DFT results

* InGaAlP$_{3}$ in P3m1, -1% biaxial strain in the (0001) plane: GFN1-xTB (tight binding) volume 22.9 Å^3/atom